formula, symmetry, case, theory, remark, surface energy [J m-2]
(110)-oriented tetragonal SnIn₈ surface, "I4/mmm, No. 139", slab thickness = 20.4 Å, PET-OMAD-S (machine-learned potential), -, 0.42
(110)-oriented cubic CoRuMgSi surface, "F4̄3m, No. 216", slab thickness = 10.3 Å, r2SCAN+rVV10, doubtful: it includes the strain energy of another functional's geometry, 2.16
(010)-oriented orthorhombic ordered In₀.₅Al₀.₅N surface, "Pna2₁, No. 33", slab thickness = 10.0 Å, DFT-r2SCAN, -, 1.99
(001)-oriented orthorhombic EuH₂ surface, "Pnma, No. 62", slab thickness = 3.5 Å, BEEF-vdW, doubtful: it includes the strain energy of another functional's geometry, 0.69
(110)-oriented tetragonal Co₂NbMg surface, "P4/mmm, No. 123", slab thickness = 6.4 Å, DFT-HSE06, doubtful: it includes the strain energy of another functional's geometry, 2.04
Nb8Au, I4/mmm, "(110) surface, 20.5 Å film", DFT-PBEsol, -, 2.74
(010)-oriented orthorhombic TlRb₂Br₃ surface, "Immm, No. 71", slab thickness = 10.1 Å, DFT-r2SCAN, -, 0.11
Sr3Cr2O8, C2, "(100) surface, 8.6 Å film", PET-OMat-S (machine-learned potential), -, 0.43